{"formula": "SrPdF5", "sg": "C2/c", "xc": "r2SCAN meta-GGA", "energy offset ΔE to the next same-spin valence band [eV]": 0.92}
{"formula": "K₃Tm₃US₈", "sg": "R3̄m, #166", "xc": "r2SCAN+rVV10", "energy offset ΔE to the next same-spin valence band [eV]": 0.05}
{"formula": "Tl₅UTe₅", "sg": "P1̄, #2", "xc": "r2SCAN+rVV10", "energy offset ΔE to the next same-spin valence band [eV]": 0.19}
{"formula": "CuMoC₂O₄NH₅", "sg": "P1̄, #2", "xc": "r2SCAN meta-GGA", "energy offset ΔE to the next same-spin valence band [eV]": 0.00}
{"formula": "Cs₃Sc₃NpSe₈", "sg": "R3̄m, #166", "xc": "r2SCAN+rVV10", "energy offset ΔE to the next same-spin valence band [eV]": 0.03}
{"formula": "KTi₂Br₈", "sg": "P1̄, #2", "xc": "r2SCAN+U+rVV10", "energy offset ΔE to the next same-spin valence band [eV]": 0.05}
{"formula": "Cu₂Co₃O₈", "sg": "P1̄, #2", "xc": "r2SCAN+U", "energy offset ΔE to the next same-spin valence band [eV]": 0.12}
{"formula": "BaNi₃FeO₈", "sg": "C2/m, #12", "xc": "r2SCAN+U", "energy offset ΔE to the next same-spin valence band [eV]": 0.16}
{"formula": "MnTiF6", "sg": "Fm-3m", "xc": "r2SCAN+U", "energy offset ΔE to the next same-spin valence band [eV]": 0.01}
{"formula": "Ra₂AlCmO₅", "sg": "P2₁/m, #11", "xc": "r2SCAN meta-GGA", "energy offset ΔE to the next same-spin valence band [eV]": 0.06}
{"formula": "RaGdCuSe₃", "sg": "Cmcm, #63", "xc": "r2SCAN+rVV10", "energy offset ΔE to the next same-spin valence band [eV]": 0.03}
{"formula": "Sr2InRuO6", "sg": "P21/c", "xc": "r2SCAN meta-GGA", "energy offset ΔE to the next same-spin valence band [eV]": 0.12}
{"formula": "Ag2CuPdBr6", "sg": "P1", "xc": "r2SCAN+rVV10", "energy offset ΔE to the next same-spin valence band [eV]": 0.03}
{"formula": "CuFeV₂O₇", "sg": "C2, #5", "xc": "r2SCAN+U", "energy offset ΔE to the next same-spin valence band [eV]": 0.06}
{"formula": "Mg₆MnS₈", "sg": "Fm3̄m, #225", "xc": "r2SCAN meta-GGA", "energy offset ΔE to the next same-spin valence band [eV]": 0.00}
{"formula": "MgMnInCl₅", "sg": "C2/c, #15", "xc": "r2SCAN+U+rVV10", "energy offset ΔE to the next same-spin valence band [eV]": 0.10}